{"compound": "rhombohedral InSbSe3", "space_group": "R3m", "method": "PBEsol+D3(BJ)", "remark": "doubtful: the gap is so narrow that the bands may be inverted", "direction-averaged hole mass m_h (harmonic mean) [m_e]": 0.284}